First-principles data

tetragonal Ta8Ru3Zn (space group P4/mmm) / DFT (PBEsol) (remark: without LO-TO splitting) / maximum zone-center phonon frequency (no LO-TO splitting): 218 1/cm
RaMnTeO6 (space group P312) / SCAN (remark: without LO-TO splitting) / maximum zone-center phonon frequency (no LO-TO splitting): 690 1/cm
orthorhombic GeClF3 (space group Cmc2_1), at p = 4 GPa / r²SCAN+D3(BJ) (remark: without LO-TO splitting) / maximum zone-center phonon frequency (no LO-TO splitting): 764 1/cm
monoclinic PbHg3TeSe3 (space group Cm) / PET-OMat-S+D3(BJ) (machine-learned potential) (remark: without LO-TO splitting) / maximum zone-center phonon frequency (no LO-TO splitting): 172 1/cm
trigonal NiAu2In3 (space group P3m1) / SevenNet-l3i5 (machine-learned potential) (remark: without LO-TO splitting) / maximum zone-center phonon frequency (no LO-TO splitting): 196 1/cm
orthorhombic RbGeCl3 (space group Pmn2_1) / DFT (PBEsol) (remark: without LO-TO splitting) / maximum zone-center phonon frequency (no LO-TO splitting): 290 1/cm
trigonal PbV2O6 (space group P-31m) / MACE-MPA-0 (machine-learned potential) (remark: without LO-TO splitting) / maximum zone-center phonon frequency (no LO-TO splitting): 709 1/cm
hexagonal Sr2Ag2PSb (space group P-6m2) / DFT (PBEsol) (remark: without LO-TO splitting) / maximum zone-center phonon frequency (no LO-TO splitting): 199 1/cm
hexagonal Ba6InBiSb (space group P-6) / SevenNet-0 (machine-learned potential) (remark: without LO-TO splitting) / maximum zone-center phonon frequency (no LO-TO splitting): 78 1/cm
TiS (space group P63/mmc) / DFT-LDA (remark: without LO-TO splitting) / maximum zone-center phonon frequency (no LO-TO splitting): 372 1/cm
rhombohedral Ta6Pt7 (space group R-3m) / PET-OMat-S (machine-learned potential) (remark: without LO-TO splitting) / maximum zone-center phonon frequency (no LO-TO splitting): 266 1/cm
trigonal GaAl2Bi3 (space group P3m1) / PET-OMat-S (machine-learned potential) (remark: without LO-TO splitting) / maximum zone-center phonon frequency (no LO-TO splitting): 278 1/cm
Li5HF4 (space group R-3m) / PET-MAD-S 1.6+D3(BJ) (machine-learned potential) (remark: without LO-TO splitting) / maximum zone-center phonon frequency (no LO-TO splitting): 1112 1/cm
cubic ZrFeCo4 (space group F-43m) / PET-OMat-S (machine-learned potential) (remark: without LO-TO splitting) / maximum zone-center phonon frequency (no LO-TO splitting): 339 1/cm
tetragonal Sr4PBiSe (space group I4mm) / DFT (PBEsol) (remark: without LO-TO splitting) / maximum zone-center phonon frequency (no LO-TO splitting): 272 1/cm
tetragonal Y2NiZn (space group P4/mmm) / HISS (remark: without LO-TO splitting) / maximum zone-center phonon frequency (no LO-TO splitting): 176 1/cm